Rh₂WMg (#123) by PBEsol+DMFT -> calculated electronic band gap 0.0 eV